Calculated properties

SiC (Imm2) by DFT-r2SCAN -> cell length a 3.068 Å, lattice parameter b 5.636 Å, lattice constant c 5.221 Å, crystal density 2.950 g/cm3, mean distance to the closest neighbouring atom 1.753 Å, shortest Si–neighbor distance in the first coordination shell 1.879 Å; vs lab value: SiC (6H, P63mc): density 3210 kg/m³ (300 K)